DFT results

Task: estimate the PBEsol result for ZrCuGa (space group Imm2).
Answer: mean density of states in a window of roughly ±0.4 eV centred on EF 0.642 states/eV per atom

Q: What does r2SCAN give for L21 CeCu2In(110) (film thickness 4.7 Å) (remark: doubtful)?
A: The workfunction is 2.94 eV.